[r2SCAN+rVV10] Ag₂TiV₂Te₆ in C2/m: ρλ along the worst axis = 171 ×10⁻¹⁶ Ω m², degree of spin polarization of the current = -61 %
[r²SCAN] La2Ni3AuGe4 in P-4m2: ρλ along the worst axis = 20.7 ×10⁻¹⁶ Ω m²
[r²SCAN] Ni₃Rh₃Zn in R3̄: ρλ along the worst axis = 14.9 ×10⁻¹⁶ Ω m², degree of spin polarization of the current = 46 %
[r²SCAN] Y₂RhCu₂ in C2/m: ρλ along the worst axis = 26.1 ×10⁻¹⁶ Ω m²